DFT results

formula  space group  functional  bulk modulus [GPa]
Sc2AgAuAl2  P3  PET-OMAD-S (machine-learned potential)  98
Pd2SeS3  Pc  rVV10  44
Pd3PtSi4  Pm  PBEsol  177
Ba2AuO2F  R-3m  HSE06  46